- a 4-atom Mn cluster on Al(111), lowest heaped or upright form: r2SCAN+rVV10 shortest Mn-Mn distance within the cluster 2.53 Å, shortest distance to a surface Al atom 2.50 Å, net Hirshfeld spin moment on the cluster 1.3 μB, adhesion energy against the free cluster frozen in this shape (positive if bound) 5.77 eV
- cluster of 6 Mn atoms on freestanding single-layer MoS2 with one S vacancy per 16 top-layer S sites, minimum-energy piled-up or vertical arrangement: r2SCAN+rVV10 shortest Mn-Mn distance within the cluster 2.46 Å, shortest distance to a surface S atom 2.39 Å, net Bader charge on the cluster 2.08 e, net Hirshfeld spin moment on the cluster 0.3 μB, adhesion energy against the free cluster frozen in this shape (positive if bound) 6.99 eV
- 6-atom Mn cluster on TiN(111) capped by 1 ML F occupying the N sites of the following layer, minimum-energy piled-up or vertical arrangement: r2SCAN+rVV10 (remark: an idealized termination) shortest Mn-Mn distance within the cluster 2.59 Å, shortest distance to a surface F atom 2.09 Å, net Bader charge on the cluster 0.99 e, net Hirshfeld spin moment on the cluster 1.2 μB, adhesion energy against the free cluster frozen in this shape (positive if bound) 1.75 eV